Simulation summary

We ran r²SCAN on monoclinic PaRuGa2 in P21/m and found that its mean Pa Bader volume is 20.8 Å3, its mean Ru Bader volume is 19.3 Å3 and its mean Ga Bader volume is 16.1 Å3.

We ran r²SCAN on hexagonal ScMg3 in P63/mmc and found that its mean Sc Bader volume is 18.6 Å3 and its mean Mg Bader volume is 22.9 Å3.

We ran r²SCAN on Ca3Ni6Sb5 in Pmmn and found that its mean Ca Bader volume is 13.6 Å3, its mean Ni Bader volume is 15.7 Å3 and its mean Sb Bader volume is 26.8 Å3.

We ran r²SCAN on tetragonal MnAu4Sn in P4/mmm and found that its mean Mn Bader volume is 11.6 Å3, its mean Au Bader volume is 20.4 Å3 and its mean Sn Bader volume is 17.4 Å3.

When tetragonal Ca4La2Bi3O2 in I4/mmm is calculated with r²SCAN+rVV10, the mean Ca Bader volume is 14.1 Å3, the mean La Bader volume is 25.3 Å3, the mean Bi Bader volume is 50.8 Å3 and the mean O Bader volume is 17.2 Å3.

We ran r²SCAN on cubic TiNiPtAl in F-43m and found that its mean Ti Bader volume is 9.2 Å3, its mean Ni Bader volume is 14.8 Å3, its mean Pt Bader volume is 25.1 Å3 and its mean Al Bader volume is 6.5 Å3.

We ran r²SCAN on Ni2IrGa in P4/mmm and found that its mean Ni Bader volume is 10.7 Å3, its mean Ir Bader volume is 17.2 Å3 and its mean Ga Bader volume is 10.3 Å3.

We ran r²SCAN on Ba8Ga10O5(BO3)12 in P-1 and found that its mean Ba Bader volume is 23.8 Å3, its mean Ga Bader volume is 8.7 Å3, its mean B Bader volume is 1.6 Å3 and its mean O Bader volume is 15.9 Å3.

When monoclinic Ac2MgIrO6 in P21/c is calculated with r²SCAN, the mean Mg Bader volume is 4.3 Å3, the mean Ac Bader volume is 20.1 Å3, the mean Ir Bader volume is 11.6 Å3 and the mean O Bader volume is 12.1 Å3.

When LaGaTiO5 in C2/c is calculated with r²SCAN, the mean La Bader volume is 18.4 Å3, the mean Ga Bader volume is 8.7 Å3, the mean Ti Bader volume is 6.8 Å3 and the mean O Bader volume is 13.6 Å3.

We ran r²SCAN on Cs2CuAl3F12 in R-3m and found that its mean Cs Bader volume is 34.9 Å3, its mean Cu Bader volume is 12.8 Å3, its mean Al Bader volume is 3.0 Å3 and its mean F Bader volume is 13.7 Å3.

We ran r²SCAN on orthorhombic Zr6NiC4 in Cmcm and found that its mean Zr Bader volume is 13.4 Å3, its mean Ni Bader volume is 22.8 Å3 and its mean C Bader volume is 14.9 Å3.

When rock-salt tin monoarsenide in Fm-3m is calculated with r²SCAN, the mean Sn Bader volume is 21.9 Å3 and the mean As Bader volume is 25.7 Å3.

When tetragonal Ga2BiSb in I-42d is calculated with r²SCAN+rVV10, the mean Ga Bader volume is 21.9 Å3, the mean Bi Bader volume is 38.9 Å3 and the mean Sb Bader volume is 37.0 Å3.

We ran r²SCAN on orthorhombic TiNbMn in Imma and found that its mean Ti Bader volume is 12.4 Å3, its mean Nb Bader volume is 19.2 Å3 and its mean Mn Bader volume is 17.2 Å3.

When La2Sn3 in P-1 is calculated with r²SCAN, the mean La Bader volume is 25.3 Å3 and the mean Sn Bader volume is 33.6 Å3.